compound & space group & method & formation energy from the elements [eV per atom] \\
\hline
Ni$_4$Hf$_4$Ge$_7$ & I4/mmm & PBE & -0.55 \\
Ba$_2$ZrTiS$_6$ & P$\bar{3}$m1 & PET-OMAD-S (machine-learned potential) & -1.78 \\